Task: estimate the HSE06 on r²SCAN geometries result for a Ga atom (bonded to 4 O at 1.81 to 1.84 Å) in amorphous In-Ga-O with In:Ga = 1:5 (pristine, quenched model 6) (remark: such values missed their lab check; a learned potential made the glass).
Answer: quadrupole coupling C_Q of ⁷¹Ga -7.1 MHz

Q: What does LAK on r²SCAN geometries give for a Ga atom (bonded to 4 O; 2.64 Å from the defect) at interstitial H (charge -1; as a hydroxyl; nearest metals Ga at 2.5 Å, Ga at 2.5 Å, Ga at 2.5 Å, Ga at 2.6 Å and In at 2.8 Å) in amorphous In-Ga oxide (In:Ga = 1:2) (remark: such values missed their lab check; a learned potential made the glass; metals trap two of the electrons, and in HSE06 such forms are almost never as stable as charge +1; includes a lasting rearrangement of the glass)?
A: The quadrupole coupling C_Q of ⁷¹Ga is 19.7 MHz.

Q: What does HSE06 on r²SCAN geometries give for a Ga atom (bonded to 5 O at 1.87 to 2.12 Å) in amorphous In-Ga-Zn oxide (In:Ga:Zn = 2:3:1) (defect-free, quenched sample 4) (remark: such values missed their lab check; a learned potential made the glass)?
A: The quadrupole coupling C_Q of ⁷¹Ga is 12.9 MHz.

Task: estimate the r2SCAN meta-GGA result for a Ga atom (with a share of the trapped electrons; neighbours O at 1.89 and 1.96 Å; H at 1.64 Å; nearest metal Ga at 2.49 Å; 1.23 Å from the defect) at an O vacancy holding one H (charge -1; as H on metal; the missing O was bonded to 2 Ga and 1 Zn; nearest metals Ga at 1.2 Å, Ga at 1.8 Å, Zn at 2.1 Å, Ga at 3.4 Å and Ga at 3.7 Å) in amorphous Ga-Zn-O with Ga:Zn = 1:1 (remark: such values missed their lab check; a learned potential made the glass; metals trap two of the electrons).
Answer: quadrupole coupling C_Q of ⁷¹Ga 19.1 MHz and field-gradient asymmetry η 0.70

Q: What does r2SCAN meta-GGA give for a Ga atom (bonded to 4 O; 3.87 Å from the defect) at interstitial H (charge -1; as H on metal; nearest metals Zn at 1.7 Å, Ga at 1.7 Å, Zn at 2.5 Å, Zn at 2.9 Å and Zn at 3.1 Å) in amorphous In-Ga-Zn-O (In:Ga:Zn = 1:3:6) (remark: such values missed their lab check; a learned potential made the glass; usually not the lowest form at this charge)?
A: The quadrupole coupling C_Q of ⁷¹Ga is -17.9 MHz and the field-gradient asymmetry η is 0.70.

Task: estimate the r2SCAN meta-GGA result for a Ga atom (neighbours O at 1.82, 1.85 and 1.86 Å; H at 1.63 Å; nearest metal Ga at 3.10 Å; 1.63 Å from the defect) at an O vacancy holding two H (charge 0; as two H on metals; the missing O was bonded to 2 In and 2 Ga; nearest metals Ga at 2.0 Å, Ga at 2.0 Å, In at 2.6 Å, In at 2.6 Å and Ga at 3.5 Å) in amorphous In-Ga-O with In:Ga = 2:1 (remark: such values missed their lab check; a learned potential made the glass).
Answer: quadrupole coupling C_Q of ⁷¹Ga 12.4 MHz and field-gradient asymmetry η 0.57

Task: estimate the HSE06 on r²SCAN geometries result for a Ga atom (bonded to 4 O; 3.69 Å from the defect) at interstitial H (charge -1; as H on metal; nearest metals Zn at 1.8 Å, In at 2.0 Å, Zn at 2.0 Å, Ga at 3.1 Å and Zn at 3.6 Å) in amorphous In-Ga-Zn oxide (In:Ga:Zn = 1:3:2) (remark: such values missed their lab check; a learned potential made the glass; usually not the lowest form at this charge; includes a lasting rearrangement of the glass).
Answer: quadrupole coupling C_Q of ⁷¹Ga 14.0 MHz

Q: What does r2SCAN meta-GGA give for a Ga atom (bonded to 5 O; 2.49 Å from the defect) at an O vacancy holding one H (charge -1; as H on metal; the missing O was bonded to 3 In and 1 Ga; nearest metals In at 2.1 Å, In at 2.2 Å, Ga at 2.5 Å, In at 2.7 Å and In at 3.6 Å) in amorphous In-Ga oxide (In:Ga = 3:1) (remark: such values missed their lab check; a learned potential made the glass; it may ionize in a larger cell; metals trap two of the electrons, and in HSE06 such forms are almost never as stable as charge +1)?
A: The quadrupole coupling C_Q of ⁷¹Ga is 36.9 MHz and the field-gradient asymmetry η is 0.02.

Q: What does HSE06 on r²SCAN geometries give for a Ga atom (bonded to 4 O at 1.82 to 1.88 Å) (the highest in coupling of 4 such) in amorphous Ga-Zn oxide (Ga:Zn = 2:1) (defect-free, quenched sample 3) (remark: such values missed their lab check; a learned potential made the glass)?
A: The quadrupole coupling C_Q of ⁷¹Ga is 19.6 MHz.

Task: estimate the r2SCAN meta-GGA result for a Ga atom (bonded to 4 O; 3.71 Å from the defect) at interstitial H (charge -1; as a hydroxyl; nearest metals Zn at 2.5 Å, Zn at 2.5 Å, Zn at 2.8 Å, Zn at 2.9 Å and Ga at 3.0 Å) in amorphous Ga-Zn oxide (Ga:Zn = 1:5) (remark: such values missed their lab check; a learned potential made the glass; metals trap two of the electrons, and in HSE06 such forms are almost never as stable as charge +1; includes a lasting rearrangement of the glass).
Answer: quadrupole coupling C_Q of ⁷¹Ga -14.3 MHz and field-gradient asymmetry η 0.12

Q: What does HSE06 on r²SCAN geometries give for a Ga atom (neighbours O at 1.80, 1.88 and 2.01 Å; H at 1.57 Å; nearest metal In at 3.18 Å; 1.57 Å from the defect) at an O vacancy holding one H (charge -1; as H on metal; the missing O was bonded to 1 In, 1 Ga and 2 Zn; nearest metals Ga at 1.8 Å, Zn at 2.1 Å, In at 2.4 Å, Zn at 2.7 Å and Ga at 3.2 Å) in amorphous In-Ga-Zn-O (In:Ga:Zn = 3:2:1) (remark: such values missed their lab check; a learned potential made the glass; it may ionize in a larger cell; metals trap two of the electrons, and in HSE06 such forms are almost never as stable as charge +1; the sign means little, as η is near 1)?
A: The quadrupole coupling C_Q of ⁷¹Ga is -27.3 MHz and the field-gradient asymmetry η is 0.93.

Task: estimate the LAK on r²SCAN geometries result for a Ga atom (neighbours O at 1.82, 1.86 and 1.87 Å; H at 1.59 Å; nearest metal Zn at 3.11 Å; 1.59 Å from the defect) at interstitial H (charge -1; as H on metal; nearest metals Ga at 1.6 Å, Zn at 1.8 Å, Ga at 2.8 Å, Ga at 2.9 Å and In at 3.1 Å) in amorphous In-Ga-Zn oxide (In:Ga:Zn = 1:4:1) (remark: such values missed their lab check; a learned potential made the glass; usually not the lowest form at this charge; includes a lasting rearrangement of the glass).
Answer: quadrupole coupling C_Q of ⁷¹Ga -12.5 MHz and field-gradient asymmetry η 0.47